Simulation summary

r2SCAN+rVV10 run on 0.9 HCl per nm² adsorbed on hydroxylated wurtzite ZnO(0001) with 5.6 bridging OH per nm², 1.08 nm^2 surface supercell (remark: a rebuilt layer, which a real surface needn't reach; the polar slab has an unscreened field) finished: mean Bader charge before modification of surface Zn bonded to 1 Cl of the added atoms = 1.30 e, ⟨q_Bader⟩ after modification, surface Zn coordinated by 1 added Cl = 1.30 e, starting mean length of the surviving Zn–O back bonds at surface Zn to which 1 added Cl will be bonded = 2.004 angstrom, mean Zn–O back-bond length after modification, intact back bonds of surface Zn bonded to 1 added Cl = 2.008 angstrom
r2SCAN+rVV10 run on HBr/In₂O₃(111) (bixbyite phase, coverage 1.7 nm⁻², clean starting surface), 1.78 nm^2 surface supercell finished: mean Bader charge before modification of surface O bonded to 1 H of the added atoms = -1.24 e, ⟨q_Bader⟩ after modification, surface O coordinated by 1 added H = -1.26 e, starting mean length of the surviving O–In back bonds at surface O to which 1 added H will be bonded = 2.138 angstrom, mean O–In back-bond length after modification, intact back bonds of surface O bonded to 1 added H = 2.315 angstrom
r2SCAN+rVV10 run on bare InP(110) following fluorine adsorption, 1.4 × 10¹⁴ cm⁻² F added, 1.47 nm^2 surface supercell finished: mean Bader charge before modification of surface P bonded to 1 F of the added atoms = -0.82 e, ⟨q_Bader⟩ after modification, surface P coordinated by 1 added F = 0.19 e, starting mean length of the surviving P–In back bonds at surface P to which 1 added F will be bonded = 2.528 angstrom, mean P–In back-bond length after modification, intact back bonds of surface P bonded to 1 added F = 2.598 angstrom
r2SCAN+rVV10 run on initially bare monoclinic ZrO₂ (1̄11) surface at a HBr coverage of 10.5 nm⁻², 1.33 nm^2 surface supercell (remark: a rebuilt layer, which a real surface needn't reach) finished: mean Bader charge before modification of surface Zr bonded to 1 Br of the added atoms = 2.65 e, ⟨q_Bader⟩ after modification, surface Zr coordinated by 1 added Br = 2.66 e, starting mean length of the surviving Zr–O back bonds at surface Zr to which 1 added Br will be bonded = 2.139 angstrom, mean Zr–O back-bond length after modification, intact back bonds of surface Zr bonded to 1 added Br = 2.148 angstrom
r2SCAN+rVV10 run on clean p(2×2)-reconstructed Si(100) surface with asymmetric (buckled) dimers after uptake of 6.8 HCl/nm², 1.18 nm^2 surface supercell (remark: a rebuilt layer, which a real surface needn't reach) finished: pre-modification mean Bader charge, lifted surface Si bonded to 3 added Cl = 0.32 e, bond length d_avg before modification (unbroken backbonds to Si neighbors, lifted surface Si coordinated to 3 added Cl) = 2.338 angstrom, average length of the intact Si–Si back bonds after surface modification, for a lifted surface Si bonded to 3 added Cl = 2.342 angstrom
r2SCAN+rVV10 run on HBr-adsorbed a-HfO₂ (2.5 HBr/nm², initially bare surface), 1.20 nm^2 surface supercell (remark: a rebuilt layer, which a real surface needn't reach; one patch of a glass that a learned potential made) finished: mean Bader charge before modification of surface Hf bonded to 1 Br of the added atoms = 2.66 e, ⟨q_Bader⟩ after modification, surface Hf coordinated by 1 added Br = 2.67 e, starting mean length of the surviving Hf–O back bonds at surface Hf to which 1 added Br will be bonded = 2.084 angstrom, mean Hf–O back-bond length after modification, intact back bonds of surface Hf bonded to 1 added Br = 2.129 angstrom
r2SCAN+rVV10 run on previously adsorbate-free (110) face of GaAs loaded with 0.7 HF per square nanometer, 1.35 nm^2 surface supercell finished: mean Bader charge before modification of surface Ga bonded to 1 F of the added atoms = 0.68 e, ⟨q_Bader⟩ after modification, surface Ga coordinated by 1 added F = 1.14 e, starting mean length of the surviving Ga–As back bonds at surface Ga to which 1 added F will be bonded = 2.416 angstrom, mean Ga–As back-bond length after modification, intact back bonds of surface Ga bonded to 1 added F = 2.468 angstrom
r2SCAN+rVV10 run on initially clean amorphous InGaZnO₄ with 6.0 O atoms per nm² each replaced by 2 Br, 1.16 nm^2 surface supercell (remark: a rebuilt layer, which a real surface needn't reach; one patch of a glass that a learned potential made) finished: mean Bader charge before modification of surface Ga bonded to 1 Br of the added atoms = 1.93 e, ⟨q_Bader⟩ after modification, surface Ga coordinated by 1 added Br = 1.81 e, starting mean length of the surviving Ga–O back bonds at surface Ga to which 1 added Br will be bonded = 1.862 angstrom, mean Ga–O back-bond length after modification, intact back bonds of surface Ga bonded to 1 added Br = 1.859 angstrom
r2SCAN+rVV10 run on clean Cu(100) surface after uptake of 23.7 O atoms/nm², 1.01 nm^2 surface supercell (remark: a rebuilt layer, which a real surface needn't reach; its electronic state is in doubt; r2SCAN+rVV10's magnetism here may be an artefact) finished: mean Bader charge before modification of surface Cu bonded to 2 O of the added atoms = 0.00 e, ⟨q_Bader⟩ after modification, surface Cu coordinated by 2 added O = 0.56 e, average initial length of the Cu–Cu back bonds left unbroken by the modification, for surface Cu atoms that bond to 2 added O = 2.516 angstrom, average backbond length to Cu after the modification for surface Cu bound to 2 of the added O (intact backbonds only) = 2.656 angstrom
r2SCAN+rVV10 run on AlN(10-10), with one OH on each top Al and one H on each top N, after adsorbing 8.6 HF per nm², 0.93 nm^2 surface supercell (remark: a rebuilt layer, which a real surface needn't reach; the starting surface has a lower form) finished: mean Bader charge before modification of surface N bonded to 1 H of the added atoms = -2.50 e, ⟨q_Bader⟩ after modification, surface N coordinated by 1 added H = -2.04 e, starting mean length of the surviving N–Al back bonds at surface N to which 1 added H will be bonded = 1.883 angstrom, mean N–Al back-bond length after modification, intact back bonds of surface N bonded to 1 added H = 1.930 angstrom
r2SCAN+rVV10 run on clean Al(111) surface after uptake of 3.6 O atoms/nm², 0.83 nm^2 surface supercell finished: mean Bader charge before modification of surface Al bonded to 1 O of the added atoms = 0.01 e, ⟨q_Bader⟩ after modification, surface Al coordinated by 1 added O = 0.68 e, average initial length of the Al–Al back bonds left unbroken by the modification, for surface Al atoms that bond to 1 added O = 2.833 angstrom, average backbond length to Al after the modification for surface Al bound to 1 of the added O (intact backbonds only) = 2.835 angstrom
r2SCAN+rVV10 run on initially clean cubic TaN(100) after adsorption of 7.8 Cl atoms per nm², 0.77 nm^2 surface supercell (remark: r2SCAN+rVV10's magnetism here may be an artefact; the starting surface has a lower form) finished: mean Bader charge before modification of surface Ta bonded to 1 Cl of the added atoms = 1.90 e, ⟨q_Bader⟩ after modification, surface Ta coordinated by 1 added Cl = 2.23 e, starting mean length of the surviving Ta–N back bonds at surface Ta to which 1 added Cl will be bonded = 2.189 angstrom, mean Ta–N back-bond length after modification, intact back bonds of surface Ta bonded to 1 added Cl = 2.208 angstrom